IrAsS<sub>4</sub> [C2/m], p-type carriers by HSE06+SOC -> Seebeck coefficient at room temperature and a carrier concentration of 1e+18 cm⁻³ 589 μV K⁻¹, Seebeck coefficient at room temperature and a carrier concentration of 1e+19 cm⁻³ 396 μV K⁻¹, Seebeck coefficient at room temperature and a carrier concentration of 1e+20 cm⁻³ 235 μV K⁻¹, Seebeck coefficient at room temperature and a carrier concentration of 1e+21 cm⁻³ 119 μV K⁻¹
La<sub>3</sub>AgSiS<sub>7</sub> [P6<sub>3</sub>], p-type carriers by r²SCAN+SOC -> Seebeck coefficient at room temperature and a carrier concentration of 1e+18 cm⁻³ 621 μV K⁻¹, Seebeck coefficient at room temperature and a carrier concentration of 1e+19 cm⁻³ 424 μV K⁻¹, Seebeck coefficient at room temperature and a carrier concentration of 1e+20 cm⁻³ 238 μV K⁻¹, Seebeck coefficient at room temperature and a carrier concentration of 1e+21 cm⁻³ 81 μV K⁻¹